Computed values

Calculations on a Pt dopant on an Al site (Pt_Al) in AlN (aluminum nitride) (charge -2, spin 1/2, about C1 symmetry, nucleus: N with 3 Al at 1.80 to 1.85 Å and 1 Pt at 2.18 Å, 2.18 Å from the atom with the most spin) with r2SCAN on HSE06 geometries yield a ¹⁴N quadrupole coupling constant e²qQ/h of 1.82 MHz and a spin density integrated over the atom's Voronoi cell of 0.109 electrons.